At the DFT (r2SCAN) level, KAg2AlF6 (R-3) shows a K 3p orbital occupancy per atom of 6.0, a normalized first moment of the occupied K 3p projected density of states about the VBM of -10.99 eV, an Ag 4d orbital occupancy per atom of 10, a normalized first moment of the occupied Ag 4d projected density of states about the VBM of -0.45 eV, an Al 3p orbital occupancy per atom of 0.5 and a normalized first moment of the occupied Al 3p projected density of states about the VBM of -4.63 eV.
According to DFT (r2SCAN), ZrTi4Co (C2/m) has a Zr 4d orbital occupancy per atom of 3.3, a band center ε_4d − EF of occupied Zr states of -1.79 eV, a Ti 3d orbital occupancy per atom of 2.9, a band center ε_3d − EF of occupied Ti states of -1.38 eV, a Co 3d orbital occupancy per atom of 7.8 and a band center ε_3d − EF of occupied Co states of -2.36 eV.
At the DFT (r2SCAN) level, NbCrB (Pnma) shows a Nb 4d orbital occupancy per atom of 4.1, a band center ε_4d − EF of occupied Nb states of -2.87 eV, a Cr 3d orbital occupancy per atom of 5.1, a band center ε_3d − EF of occupied Cr states of -2.36 eV, a B 2p orbital occupancy per atom of 2.6 and a band center ε_2p − EF of occupied B states of -3.36 eV.
At the DFT (r2SCAN) level, Zr6BBi2 (P-62m) shows a Bi 6p orbital occupancy per atom of 3.6 and a band center ε_6p − EF of occupied Bi states of -3.61 eV.
According to DFT (r2SCAN), La2CoNi (Amm2) has a Ni 3d orbital occupancy per atom of 8.8 and a band center ε_3d − EF of occupied Ni states of -1.99 eV.
According to DFT (r2SCAN), AgGeF5 (C2/c) has a F 2p orbital occupancy per atom of 5.6 and a normalized first moment of the occupied F 2p projected density of states about the VBM of -4.33 eV.
According to DFT (r2SCAN), YScV2O8 (I-4m2) has an O 2p orbital occupancy per atom of 4.8 and a normalized first moment of the occupied O 2p projected density of states about the VBM of -2.06 eV.
At the r²SCAN+rVV10 level, RbPbBr2Cl (I4/mcm) shows a Rb 4p orbital occupancy per atom of 6.0, a normalized first moment of the occupied Rb 4p projected density of states about the VBM of -10.66 eV, a Pb 6s orbital occupancy per atom of 2.0, a normalized first moment of the occupied Pb 6s projected density of states about the VBM of -6.97 eV, a Pb 6p orbital occupancy per atom of 1.4 and a Br 4p orbital occupancy per atom of 5.5.
According to DFT (r2SCAN), Ca2MnIr3Ga4 (P-4m2) has a Ga 4p orbital occupancy per atom of 2.4 and a band center ε_4p − EF of occupied Ga states of -3.28 eV.
At the DFT (r2SCAN) level, Sc2FeIr5B2 (P4/mbm) shows a B 2p orbital occupancy per atom of 2.6 and a band center ε_2p − EF of occupied B states of -5.38 eV.
According to r²SCAN+rVV10, KAg2Zn2Cl7 (R32) has a Cl 3p orbital occupancy per atom of 5.7 and a normalized first moment of the occupied Cl 3p projected density of states about the VBM of -2.06 eV.
At the DFT (r2SCAN) level, Ti2Ni2Ga (P4/mbm) shows a Ga 4p orbital occupancy per atom of 2.6 and a band center ε_4p − EF of occupied Ga states of -3.19 eV.
At the r²SCAN+rVV10 level, Y5Sb3 (Pnma) shows an Y 4d orbital occupancy per atom of 2.2, a band center ε_4d − EF of occupied Y states of -1.89 eV, a Sb 5s orbital occupancy per atom of 1.5, a band center ε_5s − EF of occupied Sb states of -9.86 eV, a Sb 5p orbital occupancy per atom of 3.8 and a band center ε_5p − EF of occupied Sb states of -3.11 eV.
At the DFT (r2SCAN) level, CaLaRu2Si2 (P4mm) shows a La 5d orbital occupancy per atom of 2.2, a band center ε_5d − EF of occupied La states of -2.26 eV, a La 4f orbital occupancy per atom of 0.2, a band center ε_4f − EF of occupied La states of -1.80 eV, a Ru 4d orbital occupancy per atom of 7.6 and a band center ε_4d − EF of occupied Ru states of -2.63 eV.
At the DFT (r2SCAN) level, Sr2Ag3AuGa4 (P-4m2) shows a Ga 4p orbital occupancy per atom of 2.6 and a band center ε_4p − EF of occupied Ga states of -2.50 eV.
According to r²SCAN+U, K2BaNpF8 (I-4m2) has a K 3p orbital occupancy per atom of 6.0, a normalized first moment of the occupied K 3p projected density of states about the VBM of -10.99 eV, a Ba 5p orbital occupancy per atom of 5.9, a normalized first moment of the occupied Ba 5p projected density of states about the VBM of -10.21 eV, a Np 6d orbital occupancy per atom of 1.1 and a normalized first moment of the occupied Np 6d projected density of states about the VBM of -4.02 eV.